Calculated properties

With Eliashberg theory (on r2SCAN's linear response, with PBEsol's spin-orbit correction), we obtain for LaPd4Sb2 (space group P42/mnm) a Sommerfeld coefficient γ in r2SCAN, with any correction for spin-orbit coupling of 12.60 mJ/(mol K²), a superconducting temperature by anisotropic Eliashberg theory in r2SCAN, with any correction for spin-orbit coupling of 0.3 K, an electron-phonon coupling λ of 0.41, a superconducting temperature by isotropic Eliashberg theory of 0.2 K, a London penetration depth without defects in r2SCAN, with any correction for spin-orbit coupling of 68 nm and a coherence length without defects of 1813 nm.

Calculations on CuNb2Si2 (space group Immm) with r2SCAN with the coupling to phonons yield a Sommerfeld coefficient γ in r2SCAN, with any correction for spin-orbit coupling of 6.67 mJ/(mol K²).

With r2SCAN with the coupling to phonons, we obtain for Sc3GeS2 (space group C2/m) (spin-orbit: if heavy) a Sommerfeld coefficient γ in r2SCAN, with any correction for spin-orbit coupling of 5.05 mJ/(mol K²).

Calculations on Sc3KSe4 (space group R-3m) (spin-orbit: if heavy) with r2SCAN with the coupling to phonons yield a Sommerfeld coefficient γ in r2SCAN, with any correction for spin-orbit coupling of 16.58 mJ/(mol K²).

Calculations on Zr4HfN5 (space group I4/m) with Eliashberg theory (on r2SCAN's linear response, with PBEsol's spin-orbit correction) yield a Sommerfeld coefficient γ in r2SCAN, with any correction for spin-orbit coupling of 13.92 mJ/(mol K²), a superconducting temperature by anisotropic Eliashberg theory in r2SCAN, with any correction for spin-orbit coupling of 13.6 K, an electron-phonon coupling λ of 0.85, a superconducting temperature by isotropic Eliashberg theory of 13.0 K, a spread of the superconducting gap over the Fermi surface in r2SCAN, with any correction for spin-orbit coupling of 44 % and a London penetration depth without defects in r2SCAN, with any correction for spin-orbit coupling of 34 nm.

Calculations on C49 HfSi2 (space group Cmcm) with Eliashberg theory (on r2SCAN's linear response, with PBEsol's spin-orbit correction) yield a Sommerfeld coefficient γ in r2SCAN, with any correction for spin-orbit coupling of 1.95 mJ/(mol K²), a superconducting temperature by anisotropic Eliashberg theory in r2SCAN, with any correction for spin-orbit coupling of 0.0 K, an electron-phonon coupling λ in r2SCAN, with any correction for spin-orbit coupling of 0.26, a superconducting temperature by isotropic Eliashberg theory in r2SCAN, with any correction for spin-orbit coupling of 0.0 K, a product of λ and the phonons' mean square energy of 232 meV² and a logarithmic mean energy of the phonons that couple in r2SCAN, with any correction for spin-orbit coupling of 23.7 meV.

With Eliashberg theory (on r2SCAN's linear response, with PBEsol's spin-orbit correction), we obtain for Sc4AsTe3 (space group Cmmm) a Sommerfeld coefficient γ in r2SCAN, with any correction for spin-orbit coupling of 13.82 mJ/(mol K²), a superconducting temperature by anisotropic Eliashberg theory in r2SCAN, with any correction for spin-orbit coupling of 0.0 K, an electron-phonon coupling λ of 0.31, a superconducting temperature by isotropic Eliashberg theory of 0.0 K, a product of λ and the phonons' mean square energy in r2SCAN, with any correction for spin-orbit coupling of 107 meV² and a logarithmic mean energy of the phonons that couple in r2SCAN, with any correction for spin-orbit coupling of 15.5 meV.

With Eliashberg theory (on r2SCAN's linear response, with PBEsol's spin-orbit correction), we obtain for ThO (space group Fm-3m) a Sommerfeld coefficient γ in r2SCAN, with any correction for spin-orbit coupling of 2.19 mJ/(mol K²), a superconducting temperature by anisotropic Eliashberg theory in r2SCAN, with any correction for spin-orbit coupling of 0.2 K, an electron-phonon coupling λ of 0.36, a superconducting temperature by isotropic Eliashberg theory of 0.2 K, a London penetration depth without defects of 38 nm and a coherence length without defects in r2SCAN, with any correction for spin-orbit coupling of 5231 nm.

With Eliashberg theory (on r2SCAN's linear response, with PBEsol's spin-orbit correction), we obtain for Pd3Te8 (space group R-3) a Sommerfeld coefficient γ in r2SCAN, with any correction for spin-orbit coupling of 20.22 mJ/(mol K²), a superconducting temperature by anisotropic Eliashberg theory in r2SCAN, with any correction for spin-orbit coupling of 2.3 K, an electron-phonon coupling λ of 0.64, a superconducting temperature by isotropic Eliashberg theory of 2.1 K, a spread of the superconducting gap over the Fermi surface in r2SCAN, with any correction for spin-orbit coupling of 46 % and a London penetration depth without defects in r2SCAN, with any correction for spin-orbit coupling of 60 nm.

With r2SCAN with the coupling to phonons, we obtain for Mo2Nb7 (space group Immm) a Sommerfeld coefficient γ in r2SCAN, with any correction for spin-orbit coupling of 56.40 mJ/(mol K²).

Calculations on Al2Re2ThB (space group P4/mmm) with Eliashberg theory (on r2SCAN's linear response, with PBEsol's spin-orbit correction) yield a Sommerfeld coefficient γ in r2SCAN, with any correction for spin-orbit coupling of 10.18 mJ/(mol K²), a superconducting temperature by anisotropic Eliashberg theory in r2SCAN, with any correction for spin-orbit coupling of 0.0 K, an electron-phonon coupling λ of 0.38, a superconducting temperature by isotropic Eliashberg theory of 0.0 K, a product of λ and the phonons' mean square energy in r2SCAN, with any correction for spin-orbit coupling of 286 meV² and a logarithmic mean energy of the phonons that couple in r2SCAN, with any correction for spin-orbit coupling of 15.4 meV.

With r2SCAN with the coupling to phonons, we obtain for Ni4Si (space group I4/m) a Sommerfeld coefficient γ in r2SCAN, with any correction for spin-orbit coupling of 11.45 mJ/(mol K²).

Calculations on Sc5Sb4Se (space group Immm) with Eliashberg theory (on r2SCAN's linear response, with PBEsol's spin-orbit correction) yield a Sommerfeld coefficient γ in r2SCAN, with any correction for spin-orbit coupling of 7.78 mJ/(mol K²), a superconducting temperature by anisotropic Eliashberg theory in r2SCAN, with any correction for spin-orbit coupling of 0.0 K, an electron-phonon coupling λ of 0.19, a superconducting temperature by isotropic Eliashberg theory in r2SCAN, with any correction for spin-orbit coupling of 0.0 K, a product of λ and the phonons' mean square energy in r2SCAN, with any correction for spin-orbit coupling of 83 meV² and a logarithmic mean energy of the phonons that couple of 18.2 meV.

Calculations on Ca3RhGa3 (space group Imm2) (spin-orbit: if heavy) with r2SCAN with the coupling to phonons yield a Sommerfeld coefficient γ in r2SCAN, with any correction for spin-orbit coupling of 12.82 mJ/(mol K²).

With Eliashberg theory (on r2SCAN's linear response, with PBEsol's spin-orbit correction), we obtain for Hf2BN (space group Cmcm) a Sommerfeld coefficient γ in r2SCAN, with any correction for spin-orbit coupling of 3.22 mJ/(mol K²), a superconducting temperature by anisotropic Eliashberg theory in r2SCAN, with any correction for spin-orbit coupling of 1.4 K, an electron-phonon coupling λ of 0.43, a superconducting temperature by isotropic Eliashberg theory of 0.7 K, a London penetration depth without defects in r2SCAN, with any correction for spin-orbit coupling of 57 nm and a coherence length without defects of 846 nm.

Calculations on In5Te6 (space group C2/m) with Eliashberg theory (on r2SCAN's linear response, with PBEsol's spin-orbit correction) yield a Sommerfeld coefficient γ in r2SCAN, with any correction for spin-orbit coupling of 9.77 mJ/(mol K²), a superconducting temperature by anisotropic Eliashberg theory in r2SCAN, with any correction for spin-orbit coupling of 0.4 K, an electron-phonon coupling λ of 0.456, a superconducting temperature by isotropic Eliashberg theory in r2SCAN, with any correction for spin-orbit coupling of 0.4 K, a London penetration depth without defects in r2SCAN, with any correction for spin-orbit coupling of 62 nm and a coherence length without defects in r2SCAN, with any correction for spin-orbit coupling of 1987 nm.